Computed values

| Compound | Case | Functional | Remark | Mean Bader charge on Lu atoms [e] | Mean Bader charge on Hf atoms [e] | Mean Bader charge on O atoms [e] |
|---|---|---|---|---|---|---|
| tetragonal (P42/nmc) HfO2 with Lu on 6.25% of the cation sites and compensating vacancies on 1.56% of the O sites | clamped to the polar phase's (001) plane at +2% biaxial strain, in its own lowest orientation, one quasi-random Hf30Lu2O63 cell | r2SCAN+rVV10 | the tetragonal cell is distorted, and is tetragonal only on average | 2.24 | 2.73 | -1.37 |